{"formula": "orthorhombic CaMgSi (calcium magnesium silicide)", "sg": "Pnma", "xc": "r²SCAN", "reaction energy for release of solid Mg [eV per Mg atom]": 0.29, "relative mass loss Δm/m0 for the first Mg removal step [%]": 26.3}